r2SCAN meta-GGA gives TaCrMn (Imma) a compression modulus of 188 GPa.
r2SCAN meta-GGA gives Co$_3$MnYB (P6/mmm) a worst-axis resistivity scaling figure of merit ρ$_0$ × λ of 27.9 ×10⁻¹⁶ Ω m².
r2SCAN meta-GGA gives Zn$_2$AuLa (F$\bar{4}$3m) (remark: elastically unstable) a C11 of 96.3 GPa, a C12 of 64.3 GPa and a C44 of -11.3 GPa.
r2SCAN meta-GGA predicts that CuHf2S4 (Fd-3m) has a σ$_{abs}$/V for a small spherical nanoparticle in water at λ = 400–700 nm of 14 μm²/μm³ and a σ$_{abs}$/V for a small spherical nanoparticle in water at λ = 700–1350 nm of 11 μm²/μm³.
r2SCAN meta-GGA gives Sn$_4$Sr$_3$Sb (I4/mcm) an imaginary dielectric function ε$_2$ (interband only) at 3 eV of 12 and an imaginary dielectric function ε$_2$ (interband only) at 5 eV of 6.3.
r2SCAN meta-GGA gives Y12Co6Sb (Im-3) a Fermi-level density of states g(E$_F$) in the presence of SOC of 0.53 per eV per atom.
r2SCAN meta-GGA gives Al$_6$Cu$_6$Ti (Immm) a net magnetic moment μ of 0.00 Bohr magnetons per atom.
r2SCAN meta-GGA gives Cu3V4Te8 (R3m) a Cu local moment of -0.07 Bohr magnetons.